Compound & Space group & System & Method & Result \\
\hline
YIn5N6 & P-3m1 & - & PBE0@PBE & theoretical smallest valence-to-conduction band gap at the same k-point 1.905 eV \\
SiGe5N8 & Pm & (001) plane strained biaxially by +1.2% & GGA-PBEsol & first-shell Si bond distance (max.) 1.802 angstrom; out-of-plane strain ε_⊥ for the (001) orientation -1.005 % \\
Sn2CGe & R3m & - & GGA-PBE & V/N 22.7 Å³ per atom \\
InGaAl2O6 & Cm & shear strain of +0.75% between the [001] and [010] directions & r²SCAN & m_e* 0.32 m_0 \\